Simulation summary

pristine (100) surface of TiN, reaction Hf(NMe2)4 → C8H23HfN4* + H* (by C-H scission, on the surface's metal atoms; Hf(NMe2)4 = tetrakis(dimethylamido)hafnium) at a full inhibitor layer of pyridine (bound by pyridine → C5H4N* + ½ H2; 4.5 per nm²), less one molecule per cell,, 1.78 nm² cell by rev-vdW-DF2//r²SCAN+rVV10 (remark: not checked against measurements) -> reaction energy to the adsorbed products, relative to the separated reactants 1.75 eV
amorphous HfO2 with 6.7 OH per nm², reaction O-[C4H12NSi]* + Hf(OtBu)4 → O-Hf(OtBu)3* + [C4H12NSi]OtBu (Hf(OtBu)4 = tetrakis(tert-butoxo)hafnium) at a full inhibitor layer of bis(dimethylamino)dimethylsilane (bound by SiMe2(NMe2)2 + H* → SiC4H12N* + C2H7N; 1.7 per nm²), less one molecule per cell,, 1.19 nm² cell by r²SCAN+rVV10 (remark: not checked against measurements; one patch of a glass that a learned potential made) -> reaction energy to the adsorbed products, relative to the separated reactants -0.67 eV, reaction energy from the separated reactants to the separated products -0.01 eV
the reaction Ta(NH)Cl2* → Ta(HCl)NCl* on N-terminated ε-TaN(10-11) by rev-vdW-DF2 (remark: this method puts whole depositions too far uphill) -> reaction energy relative to isolated adsorbed species, without coadsorbate interactions 2.32 eV
*CCHCHCHCC + *O → *CCCHCHCC + *OH on Mo(111) by RPBE//rev-vdW-DF2 (remark: not checked against measurements) -> reaction energy relative to isolated adsorbed species, without coadsorbate interactions 0.01 eV
*CHOH → *HCO + *H over Rh(111) by rev-vdW-DF2 (remark: not checked against measurements) -> reaction energy relative to isolated adsorbed species, without coadsorbate interactions -0.52 eV
amorphous Si3N4 with 4.3 NH2 and 4.3 NH per nm², reaction N-H* + Hf(MeCp)2Me(OMe) → N-Hf(MeCp)2Me* + MeOH (Hf(MeCp)2Me(OMe) = methoxo(methyl)bis(methylcyclopentadienyl)hafnium), 1.16 nm² cell by HSE06-D3(BJ)//r²SCAN+rVV10 (remark: not checked against measurements; its edge-sharing tetrahedra may be unusually reactive; one patch of a glass that a learned potential made; the slab has a lower form) -> reaction energy to the adsorbed products, relative to the separated reactants -0.71 eV, reaction energy from the separated reactants to the separated products -0.44 eV, energy cost of desorbing the volatile by-product 0.27 eV
surface step SiH₄* + Br* ⟶ SiH₃* + HBr* on C54-type TiSi₂(111) terminated by Si by optB88-vdW//rev-vdW-DF2 (remark: not checked against measurements; a pose with a barely broken bond is lower) -> reaction energy relative to isolated adsorbed species, without coadsorbate interactions 0.82 eV
*CH₂C(C)OH → *CHC(C)OH + *H over Ir(211) by r²SCAN+rVV10//rev-vdW-DF2 (remark: not checked against measurements) -> reaction energy relative to isolated adsorbed species, without coadsorbate interactions -0.91 eV
reaction Ti(CH3NCH2)* → Ti* + CH3NCH2* on Al-terminated γ-TiAl(110) by optB88-vdW//rev-vdW-DF2 (remark: this method puts whole depositions too far uphill) -> reaction energy relative to isolated adsorbed species, without coadsorbate interactions 1.06 eV
non-crystalline TiO₂ with 4.1 surface OH groups per square nanometer, reaction [C4H9S]* + MoCl5 → Cl* + [C4H9S]MoCl4 at a full inhibitor layer of butanethiol (bound by BuSH + OH* → C4H9S* + H2O; 2.7 per nm²), less one molecule per cell,, 1.46 nm² cell by rev-vdW-DF2//r²SCAN+rVV10 (remark: not checked against measurements; one patch of a glass that a learned potential made; the separated products may be too high) -> reaction energy from the separated reactants to the separated products -0.63 eV
clean Si(001)-2×1, with its top layer of Ge, reaction In (adatom) + Ge (top layer) → In (top layer) + Ge (adatom) (an adatom's exchange into the top layer), 2.36 nm² cell by HSE06-D3(BJ)//r²SCAN+rVV10 (remark: not checked against measurements) -> energy of the products relative to the reactants 1.23 eV, reaction energy to the product, at the best site found 1.03 eV
Cu(100) with 3.9 Cl per nm² on its terrace, etch step *CuCl + *Cl → CuCl2(g) (the Cu is an adatom, and takes Cl from the terrace), 1.01 nm² cell by r²SCAN+rVV10 (remark: not checked against measurements) -> energy of reaction to the adsorbed products, desorption energy not included -0.08 eV
the reaction Ru(cyclo[CCHCHCHCH])* → Ru* + cyclo[CCHCHCHCH]* on Ru(10-15) by rev-vdW-DF2 (remark: this method puts whole depositions too far uphill) -> reaction energy relative to isolated adsorbed species, without coadsorbate interactions -0.08 eV
the reaction Al(CH3CH(CH2)CH3)I* → Al(CH3CH(CH2)CH3)* + I* on Al/Sc-terminated Al3Sc(111) by RPBE//rev-vdW-DF2 (remark: this method puts whole depositions too far uphill) -> reaction energy relative to isolated adsorbed species, without coadsorbate interactions -0.10 eV
IrH(PF₃)₄ dissociation into IrH(PF₃)₃ and PF₃ on the Si-terminated (011) surface of IrSi (lattice axes b < a < c) by optB88-vdW//rev-vdW-DF2 (remark: this method puts whole depositions too far uphill) -> reaction energy relative to isolated adsorbed species, without coadsorbate interactions -1.62 eV
*CH₃CN + *O → *CH₂CN + *OH on Ni(111) by rev-vdW-DF2 (remark: not checked against measurements) -> reaction energy relative to isolated adsorbed species, without coadsorbate interactions 0.58 eV
non-crystalline SiO₂ with 4.1 surface OH groups per square nanometer, reaction O-H* + Ta(NMe2)5 → O-Ta(NMe2)4* + HNMe2 (Ta(NMe2)5 = pentakis(dimethylamido)tantalum) at a full inhibitor layer of acetic acid (bound by AcOH + OH* → C2H3O2* + H2O; 3.4 per nm²), less one molecule per cell,, 1.45 nm² cell by optB88-vdW//r²SCAN+rVV10 (remark: not checked against measurements; one patch of a glass that a learned potential made; the slab has a lower form) -> reaction energy to the adsorbed products, relative to the separated reactants -0.91 eV, reaction energy from the separated reactants to the separated products -1.56 eV
*CH₃CCH + *O → *CH₂CCH + *OH on W(110) by r²SCAN+rVV10//rev-vdW-DF2 (remark: not checked against measurements) -> reaction energy relative to isolated adsorbed species, without coadsorbate interactions 1.44 eV
hydroxylated m-ZrO₂(1̄11), bridging OH coverage 4.5 nm⁻², reaction O-H* + MoO2Cl2 → O-MoO2Cl* + HCl at a full inhibitor layer of ethanol (bound by EtOH + OH* → C2H5O* + H2O; 4.5 per nm²), less one molecule per cell,, 1.33 nm² cell by ωB97M-V//r²SCAN+rVV10 (remark: not checked against measurements; the separated products may be too high) -> reaction energy from the separated reactants to the separated products -1.29 eV
breakdown of Al(C₂H₅)F already adsorbed on Al/Rh-terminated RhAl(110) into AlF* and C₂H₅* by RPBE//rev-vdW-DF2 (remark: this method puts whole depositions too far uphill) -> reaction energy relative to isolated adsorbed species, without coadsorbate interactions 0.28 eV
H loss from adsorbed CHCHCHCC to give CCHCHCC* and H* on β-Mo₂N(001) with Mo/N termination by r²SCAN+rVV10//rev-vdW-DF2 (remark: not checked against measurements) -> reaction energy relative to isolated adsorbed species, without coadsorbate interactions 0.42 eV
otherwise clean Si0.5Ge0.5(001)-2×1, strained to the lattice of Si (−2.0%), reaction SiH2* → SiH* + H* (decomposition of an adsorbed fragment; the group's H moves to a surface Si atom that is two bonds from its site) bridging the two atoms of one dimer (Si and Si), 2.36 nm² cell by r²SCAN+rVV10 (remark: not checked against measurements; one random arrangement of the alloy) -> energy of the products relative to the reactants 0.12 eV
the reaction AlH(CH3)2Cl* → AlH(CH3)Cl* + CH3* on Al-terminated Al3Ti(110) by r²SCAN+rVV10//rev-vdW-DF2 (remark: this method puts whole depositions too far uphill) -> reaction energy relative to isolated adsorbed species, without coadsorbate interactions 0.01 eV
the reaction SiC* → C* + Si* on Ru/Si-terminated CsCl-type RuSi(110) by optB88-vdW//rev-vdW-DF2 (remark: not checked against measurements) -> reaction energy relative to isolated adsorbed species, without coadsorbate interactions 0.30 eV